Task: estimate the r2SCAN+rVV10 result for HfCp(NMe2)3 adsorbed on bare InP(110) (coverage 0.68 per nm², intact).
Answer: deformation energy of the surface 0.24 eV, E<sub>def</sub>(adsorbate) 0.66 eV, adsorbate-surface interaction energy relative to the deformed fragments -2.30 eV and nonlocal dispersion contribution to the adsorption energy -0.70 eV